Computed values

We ran r²SCAN+rVV10 shifted to the HSE06 gap on In₂BF₅ (Cm, monoclinic) and found that its direct absorption coefficient at 589 nm is 24 per μm.
When BiBa₂O₄ (C2, monoclinic) is calculated with r²SCAN shifted to the HSE06 gap, the direct absorption coefficient at 589 nm is 16 per μm.